Computed values

ordered SiS₀.₂₅Se₁.₇₅ [#5] by r2SCAN meta-GGA → formation energy per atom -0.54 eV/atom